Simulation summary

Formula & Case & Functional & Remark & Result \\
\hline
gas-phase reaction W((CH3)3CN)2(N(CH3)2)2 → W((CH3)3CN)2(N(CH3)2) + N(CH3)2 & - & rev-vdW-DF2//PBE0-D3(BJ) & not checked against measurements & reaction enthalpy at 298 K 351.1 kJ/mol \\
gas-phase reaction Nb(CH3O)5 → NbH(CH3O)4 + HCHO & - & CCSD(T)//PBE0-D3(BJ) & not checked against measurements & reaction enthalpy at 298 K 204.0 kJ/mol \\
gas-phase reaction CH2NH → CH2N + H & - & rev-vdW-DF2//PBE0-D3(BJ) & - & reaction enthalpy at 298 K 365.7 kJ/mol \\
gas-phase reaction CH2ICHO → CH2CO + HI & - & CCSD(T)//PBE0-D3(BJ) & not checked against measurements & reaction enthalpy at 298 K 60.7 kJ/mol \\
homogeneous gas reaction SiH(CH$_{3}$)$_{3}$ + O → Si(CH$_{3}$)$_{3}$ + OH (abstraction by O) & - & r2SCAN-D4//ωB97X-D3(BJ) & - & reaction enthalpy at 298 K -57.8 kJ/mol \\
gas-phase reaction Pb(NEtMe)2 → PbH(NEtMe) + MeN=CHMe & - & PBE0-D3(BJ) & not checked against measurements & reaction enthalpy at 298 K 92.3 kJ/mol; reaction entropy at 298 K and 1 bar 176 J/(mol K) \\
the gas-phase reaction AlHBr2 → AlHBr + Br & - & rev-vdW-DF2//PBE0-D3(BJ) & not checked against measurements & reaction enthalpy at 298 K 401.7 kJ/mol \\
gas-phase reaction NiBr2 + H2 → NiHBr + HBr & - & ωB97M-V//PBE0-D3(BJ) & not checked against measurements; the program warned about an electronic state & reaction enthalpy at 298 K 143.9 kJ/mol; Gibbs energy of reaction at 298 K and 1 bar 131 kJ/mol; Gibbs energy of reaction at 500 K and 1 bar 121 kJ/mol; Gibbs energy of reaction at 700 K and 1 bar 112 kJ/mol \\
gas-phase reaction SiMe3(NHSiMe3) + NH3 → SiMe3(NH2) + SiMe3(NH2) & - & r2SCAN-D4//PBE0-D3(BJ) & not checked against measurements & reaction enthalpy at 298 K 15.5 kJ/mol \\
gas-phase reaction ZnH(OH) → Zn + H2O & - & ωB97M-V//PBE0-D3(BJ) & not checked against measurements & reaction enthalpy at 298 K 27.9 kJ/mol; Gibbs energy of reaction at 298 K and 1 bar -2 kJ/mol; Gibbs energy of reaction at 500 K and 1 bar -21 kJ/mol; Gibbs energy of reaction at 700 K and 1 bar -41 kJ/mol \\
the gas-phase ligand exchange Nb(CH3)3Cl2 + Si2H6 → NbH(CH3)2Cl2 + CH3SiH2SiH3 & - & CCSD(T)//ωB97X-D3(BJ) & not checked against measurements & reaction enthalpy at 298 K -3.2 kJ/mol \\
gas-phase reaction As(NMe2)3 + HF → AsF(NMe2)2 + HNMe2 & - & r2SCAN-D4//PBE0-D3(BJ) & not checked against measurements & reaction enthalpy at 298 K -58.0 kJ/mol \\
the gas-phase reaction Al(EtCp)(CH3)2 → AlH(CH3)2 + cyclo[C(CHCH3)CHCHCHCH] & - & optB88-vdW//PBE0-D3(BJ) & the same calculation in ωB97M-V missed its lab check & reaction enthalpy at 298 K 151.0 kJ/mol \\
gas-phase formation of GaClF$_{2}$ and HF from GaF$_{3}$ and HCl by protonolysis & - & PBE0-D3(BJ)//ωB97X-D3(BJ) & - & reaction enthalpy at 298 K -37.4 kJ/mol \\
gas-phase reaction POF3 → PF2O + F & - & rev-vdW-DF2//PBE0-D3(BJ) & not checked against measurements & reaction enthalpy at 298 K 579.9 kJ/mol \\
the gas-phase addition MoO2I2 + HCHO → Mo(HCOO)(OH)I2 & - & PW6B95-D3(BJ)//ωB97X-D3(BJ) & not checked against measurements & reaction enthalpy at 298 K -54.9 kJ/mol \\
gas-phase silylation Mo((CH3)3CN)2(N(CH3)2)2 + Si2H6 → Mo((CH3)3CN)2(N(CH3)2)(SiH3) + SiH3N(CH3)2 & - & ωB97M-V//ωB97X-D3(BJ) & not checked against measurements & reaction enthalpy at 298 K -30.3 kJ/mol; Gibbs energy of reaction at 100 °C and 1 bar -36.8 kJ/mol; Gibbs energy of reaction at 200 °C and 1 bar -38.9 kJ/mol; Gibbs energy of reaction at 300 °C and 1 bar -41.0 kJ/mol; Gibbs energy of reaction at 400 °C and 1 bar -43.1 kJ/mol \\
Ir(acac) + NH$_{3}$ → IrH(acac)(NH$_{2}$) (oxidative addition, gas phase) & acac: acetylacetonate & PBE0-D3(BJ)//ωB97X-D3(BJ) & the same calculation in ωB97M-V missed its lab check on transition metals' reaction enthalpies & reaction enthalpy at 298 K -206.1 kJ/mol \\
gas-phase reaction SiH3OC(CF3)(CHC(CF3)(O)) → SiH3OC(CF3)(CHCO) + CF3 & - & r2SCAN+rVV10//PBE0-D3(BJ) & not checked against measurements & reaction enthalpy at 298 K 313.2 kJ/mol \\
gas-phase oxidative addition RhCp(CO) + H2O → RhHCp(OH)(CO) & - & PW6B95-D3(BJ)//ωB97X-D3(BJ) & the same calculation in ωB97M-V missed its lab check on transition metals' reaction enthalpies & reaction enthalpy at 298 K -32.2 kJ/mol \\
gas-phase reaction MoOBr3 + NH3 → MoOBr2(NH2) + HBr & - & ωB97M(2)//PBE0-D3(BJ) & not checked against measurements & reaction enthalpy at 298 K 50.2 kJ/mol \\
gas-phase reaction Ta(OtBu)5 + HF → TaF(OtBu)4 + tBuOH & - & r2SCAN-D4//PBE0-D3(BJ) & not checked against measurements & reaction enthalpy at 298 K -62.4 kJ/mol \\
gas-phase reaction cyclo[C(CH2CH3)CH2CH2CH2CH] → cyclo[C(CH2CH3)CH2CH2CHCH] + H & - & CCSD(T)//PBE0-D3(BJ) & not checked against measurements & reaction enthalpy at 298 K 353.5 kJ/mol \\
gas-phase reaction SeEt2 → SeHEt + C2H4 & - & CCSD(T)//PBE0-D3(BJ) & not checked against measurements & reaction enthalpy at 298 K 91.6 kJ/mol \\